rhombohedral ordered Sr₀.₇₅Ca₀.₂₅Zn₂ (R3m, #160); r2SCAN; unscreened Drude plasma frequency ħω_p: 4.98 eV; lowest bare plasma energy over all polarisations: 4.88 eV; energy of the lowest plasmon mode: 10.77 eV; negative of the ratio of the real to the imaginary part of the permittivity at 633 nm: 2.0; solar absorptance of an opaque sample: 25 %; T_vis of a 10 nm film: 40 %
monoclinic Sr₂AgZnN (P2₁/m, #11); r2SCAN; unscreened Drude plasma frequency ħω_p: 2.68 eV; lowest bare plasma energy over all polarisations: 1.44 eV; energy of the lowest plasmon mode: 9.62 eV; solar absorptance of an opaque sample: 53 %; T_vis of a 10 nm film: 50 %; hyperbolic window width: 0.25 eV
tetragonal CaSc₂GaO (P4/mmm, #123); r2SCAN; unscreened Drude plasma frequency ħω_p: 2.84 eV; lowest bare plasma energy over all polarisations: 2.29 eV; energy of the lowest plasmon mode: 0.63 eV; width of the transparency window above the plasmon: 0.01 eV; solar absorptance of an opaque sample: 50 %; T_vis of a 10 nm film: 25 %
Os2MnAl (Fm-3m); r2SCAN; unscreened Drude plasma frequency ħω_p: 2.94 eV; energy of the lowest plasmon mode: 21.62 eV; solar absorptance of an opaque sample: 44 %; T_vis of a 10 nm film: 13 %; mean imaginary part of the interband dielectric function from 800 to 2500 nm: 29
trigonal SrMgAg₂Zn₂ (P3̄m1, #164); r2SCAN; unscreened Drude plasma frequency ħω_p: 6.08 eV; lowest bare plasma energy over all polarisations: 3.95 eV; energy of the lowest plasmon mode: 8.70 eV; negative of the ratio of the real to the imaginary part of the permittivity at 633 nm: 1.2; solar absorptance of an opaque sample: 28 %; T_vis of a 10 nm film: 37 %
cubic La₆Pt₁₃Al₄ (Im3̄m, #229); r2SCAN; unscreened Drude plasma frequency ħω_p: 2.05 eV; energy of the lowest plasmon mode: 12.55 eV; negative of the ratio of the real to the imaginary part of the permittivity at 633 nm: 0.23; solar absorptance of an opaque sample: 43 %; T_vis of a 10 nm film: 32 %; mean imaginary part of the interband dielectric function from 800 to 2500 nm: 45
orthorhombic La₂Ni₃Zn (Fmmm, #69); r2SCAN; unscreened Drude plasma frequency ħω_p: 3.30 eV; lowest bare plasma energy over all polarisations: 3.25 eV; energy of the lowest plasmon mode: 12.01 eV; negative of the ratio of the real to the imaginary part of the permittivity at 633 nm: 0.11; solar absorptance of an opaque sample: 39 %; T_vis of a 10 nm film: 20 %
orthorhombic La₂Zn₅In (Cmcm, #63); r2SCAN; unscreened Drude plasma frequency ħω_p: 2.65 eV; lowest bare plasma energy over all polarisations: 2.29 eV; energy of the lowest plasmon mode: 12.12 eV; negative of the ratio of the real to the imaginary part of the permittivity at 633 nm: 0.11; solar absorptance of an opaque sample: 40 %; T_vis of a 10 nm film: 22 %
monoclinic Sr₃Cu₂Au₄ (C2/m, #12); r2SCAN; unscreened Drude plasma frequency ħω_p: 5.02 eV; lowest bare plasma energy over all polarisations: 3.93 eV; energy of the lowest plasmon mode: 7.88 eV; negative of the ratio of the real to the imaginary part of the permittivity at 633 nm: 0.41; solar absorptance of an opaque sample: 43 %; T_vis of a 10 nm film: 45 %
Zr6C2O3N (C2/m); r2SCAN; unscreened Drude plasma frequency ħω_p: 5.91 eV; lowest bare plasma energy over all polarisations: 3.63 eV; energy of the lowest plasmon mode: 16.05 eV; negative of the ratio of the real to the imaginary part of the permittivity at 633 nm: 0.34; solar absorptance of an opaque sample: 29 %; T_vis of a 10 nm film: 31 %
tetragonal Zr₂MoIn (P4/mmm, #123); r2SCAN; unscreened Drude plasma frequency ħω_p: 3.89 eV; lowest bare plasma energy over all polarisations: 3.29 eV; energy of the lowest plasmon mode: 16.09 eV; solar absorptance of an opaque sample: 46 %; T_vis of a 10 nm film: 19 %; hyperbolic window width: 0.00 eV
hexagonal Y₄InC₂Bi (P6̄m2, #187); r2SCAN; unscreened Drude plasma frequency ħω_p: 3.96 eV; lowest bare plasma energy over all polarisations: 0.30 eV; energy of the lowest plasmon mode: 13.34 eV; negative of the ratio of the real to the imaginary part of the permittivity at 633 nm: 0.01; solar absorptance of an opaque sample: 49 %; T_vis of a 10 nm film: 40 %
tetragonal GdB₄ (P4/mbm, #127); r2SCAN; unscreened Drude plasma frequency ħω_p: 2.82 eV; lowest bare plasma energy over all polarisations: 2.21 eV; energy of the lowest plasmon mode: 18.70 eV; solar absorptance of an opaque sample: 52 %; T_vis of a 10 nm film: 46 %; hyperbolic window width: 0.00 eV
SrRhGa4 (Cmcm); r2SCAN; unscreened Drude plasma frequency ħω_p: 4.65 eV; lowest bare plasma energy over all polarisations: 3.90 eV; energy of the lowest plasmon mode: 13.45 eV; negative of the ratio of the real to the imaginary part of the permittivity at 633 nm: 0.61; solar absorptance of an opaque sample: 30 %; T_vis of a 10 nm film: 24 %
hexagonal DyHg₃ (P6₃/mmc, #194); r2SCAN; unscreened Drude plasma frequency ħω_p: 5.23 eV; lowest bare plasma energy over all polarisations: 5.14 eV; negative of the ratio of the real to the imaginary part of the permittivity at 633 nm: 1.0; solar absorptance of an opaque sample: 29 %; T_vis of a 10 nm film: 30 %; mean imaginary part of the interband dielectric function from 800 to 2500 nm: 50
monoclinic Nb₂RuSi₂ (C2/m, #12); r2SCAN; unscreened Drude plasma frequency ħω_p: 2.61 eV; lowest bare plasma energy over all polarisations: 2.50 eV; energy of the lowest plasmon mode: 21.05 eV; solar absorptance of an opaque sample: 43 %; T_vis of a 10 nm film: 17 %; hyperbolic window width: 0.00 eV
Sb(SeO3)2 (R3); r2SCAN+rVV10; unscreened Drude plasma frequency ħω_p: 1.86 eV; lowest bare plasma energy over all polarisations: 0.75 eV; energy of the lowest plasmon mode: 1.00 eV; interband threshold energy E_ib: 2.57 eV; width of the transparency window above the plasmon: 1.57 eV; solar absorptance of an opaque sample: 81 %
Zr2B (C2/m); r2SCAN; unscreened Drude plasma frequency ħω_p: 2.42 eV; lowest bare plasma energy over all polarisations: 1.79 eV; energy of the lowest plasmon mode: 17.92 eV; negative of the ratio of the real to the imaginary part of the permittivity at 633 nm: 0.15; solar absorptance of an opaque sample: 41 %; T_vis of a 10 nm film: 22 %
rhombohedral PaVCo₂H₆ (R3̄m, #166); r2SCAN; unscreened Drude plasma frequency ħω_p: 1.60 eV; lowest bare plasma energy over all polarisations: 1.24 eV; energy of the lowest plasmon mode: 15.98 eV; solar absorptance of an opaque sample: 54 %; T_vis of a 10 nm film: 27 %; hyperbolic window width: 0.00 eV
rhombohedral CaHfBi₂ (R3̄m, #166); r2SCAN+rVV10; unscreened Drude plasma frequency ħω_p: 2.51 eV; lowest bare plasma energy over all polarisations: 2.04 eV; energy of the lowest plasmon mode: 14.21 eV; solar absorptance of an opaque sample: 56 %; T_vis of a 10 nm film: 44 %; hyperbolic window width: 0.00 eV
ZrSi2 (Fddd); r2SCAN; unscreened Drude plasma frequency ħω_p: 5.53 eV; lowest bare plasma energy over all polarisations: 5.24 eV; energy of the lowest plasmon mode: 18.42 eV; solar absorptance of an opaque sample: 43 %; T_vis of a 10 nm film: 20 %; hyperbolic window width: 0.00 eV
tetragonal VFe₅Al₂ (I4/mmm, #139); r2SCAN; unscreened Drude plasma frequency ħω_p: 4.11 eV; lowest bare plasma energy over all polarisations: 3.46 eV; energy of the lowest plasmon mode: 17.29 eV; solar absorptance of an opaque sample: 41 %; T_vis of a 10 nm film: 17 %; hyperbolic window width: 0.00 eV
orthorhombic Mg₅Pd₂Pt (Pbam, #55); r2SCAN; unscreened Drude plasma frequency ħω_p: 5.28 eV; lowest bare plasma energy over all polarisations: 5.07 eV; energy of the lowest plasmon mode: 8.19 eV; negative of the ratio of the real to the imaginary part of the permittivity at 633 nm: 1.2; solar absorptance of an opaque sample: 24 %; T_vis of a 10 nm film: 36 %
orthorhombic ZrPd₄Sb (Cmmm, #65); r2SCAN; unscreened Drude plasma frequency ħω_p: 4.43 eV; lowest bare plasma energy over all polarisations: 3.93 eV; energy of the lowest plasmon mode: 12.17 eV; solar absorptance of an opaque sample: 49 %; T_vis of a 10 nm film: 22 %; hyperbolic window width: 0.00 eV